Calculated properties

BaPd3As (space group Imma)
functional: isotropic Eliashberg theory in r2SCAN
superconducting temperature by isotropic Eliashberg theory: 0.0 K

Ni3As2 (space group Ibam, orthorhombic)
functional: isotropic Eliashberg theory in r2SCAN
superconducting temperature by isotropic Eliashberg theory: 0.2 K

Sc3Ge2S (space group Immm, orthorhombic)
functional: isotropic Eliashberg theory in r2SCAN
superconducting temperature by isotropic Eliashberg theory: 0.0 K

Sc6Se2S (space group P21/c)
functional: isotropic Eliashberg theory in r2SCAN
superconducting temperature by isotropic Eliashberg theory: 0.0 K

Sc4OsPt3 (space group Im-3m), spin-orbit: if heavy
functional: Eliashberg theory (on r2SCAN's linear response, with PBEsol's spin-orbit correction)
superconducting temperature by isotropic Eliashberg theory: 0.0 K
superconducting temperature by anisotropic Eliashberg theory in r2SCAN, with any correction for spin-orbit coupling: 0.0 K
electron-phonon coupling λ: 0.30
logarithmic mean energy of the phonons that couple in r2SCAN, with any correction for spin-orbit coupling: 11.5 meV
Sommerfeld coefficient γ in r2SCAN, with any correction for spin-orbit coupling: 12.61 mJ/(mol K²)
product of λ and the phonons' mean square energy in r2SCAN, with any correction for spin-orbit coupling: 86 meV²

HfZrCu2Ga2 (space group P-6m2, hexagonal)
functional: isotropic Eliashberg theory in PBEsol
superconducting temperature by isotropic Eliashberg theory: 0.0 K

Zr5O2 (space group C2/c)
functional: isotropic Eliashberg theory in r2SCAN
superconducting temperature by isotropic Eliashberg theory: 0.0 K

Y5S4Br (space group I4/m)
functional: isotropic Eliashberg theory in r2SCAN
superconducting temperature by isotropic Eliashberg theory: 6.5 K

ZrNb2C3 (space group P-3m1, trigonal), spin-orbit: if heavy
functional: isotropic Eliashberg theory in r2SCAN
superconducting temperature by isotropic Eliashberg theory: 8.3 K

ScZr4N4 (space group C2/m)
functional: isotropic Eliashberg theory in r2SCAN
superconducting temperature by isotropic Eliashberg theory: 5.2 K

La4Mg (space group I4/m, tetragonal)
functional: isotropic Eliashberg theory in PBEsol
superconducting temperature by isotropic Eliashberg theory: 7.1 K

Y2GeSe (space group R-3m, rhombohedral)
functional: isotropic Eliashberg theory in r2SCAN
superconducting temperature by isotropic Eliashberg theory: 0.0 K

C14 Laves phase TmRu2
functional: isotropic Eliashberg theory in r2SCAN
superconducting temperature by isotropic Eliashberg theory: 7.8 K

Ti2SiC (space group P63/mmc, hexagonal)
functional: isotropic Eliashberg theory in r2SCAN
superconducting temperature by isotropic Eliashberg theory: 0.3 K

Nd2Pt3Sn5 (space group Cmc21, orthorhombic)
functional: isotropic Eliashberg theory in r2SCAN
superconducting temperature by isotropic Eliashberg theory: 0.2 K

Ho5ZnSe4 (space group I4/m, tetragonal)
functional: isotropic Eliashberg theory in r2SCAN
superconducting temperature by isotropic Eliashberg theory: 0.0 K

TiNb2C2 (space group R-3m, rhombohedral), spin-orbit: if heavy
functional: isotropic Eliashberg theory in r2SCAN
superconducting temperature by isotropic Eliashberg theory: 0.0 K

Sc3AsSe2 (space group C2/c, monoclinic)
functional: isotropic Eliashberg theory in r2SCAN
superconducting temperature by isotropic Eliashberg theory: 0.1 K

Sc5Sb4S (space group I4/m), spin-orbit: if heavy
functional: Eliashberg theory (on r2SCAN's linear response, with PBEsol's spin-orbit correction)
superconducting temperature by isotropic Eliashberg theory: 0.0 K
superconducting temperature by anisotropic Eliashberg theory in r2SCAN, with any correction for spin-orbit coupling: 0.0 K
electron-phonon coupling λ: 0.26
logarithmic mean energy of the phonons that couple in r2SCAN, with any correction for spin-orbit coupling: 12.2 meV
Sommerfeld coefficient γ in r2SCAN, with any correction for spin-orbit coupling: 7.77 mJ/(mol K²)
product of λ and the phonons' mean square energy in r2SCAN, with any correction for spin-orbit coupling: 83 meV²

Sc2MgZn3 (space group P4/mmm), spin-orbit: if heavy
functional: isotropic Eliashberg theory in r2SCAN
superconducting temperature by isotropic Eliashberg theory: 0.0 K

Ti2AlB2 (space group Cmmm, orthorhombic)
functional: isotropic Eliashberg theory in r2SCAN
superconducting temperature by isotropic Eliashberg theory: 0.0 K

In3SnO6 (space group R-3, rhombohedral)
functional: isotropic Eliashberg theory in r2SCAN
superconducting temperature by isotropic Eliashberg theory: 0.0 K

YCoSi2 (space group Cmcm, orthorhombic)
functional: isotropic Eliashberg theory in r2SCAN
superconducting temperature by isotropic Eliashberg theory: 1.1 K

Ti4N5 (space group I4/m, tetragonal)
functional: isotropic Eliashberg theory in PBEsol
superconducting temperature by isotropic Eliashberg theory: 4.9 K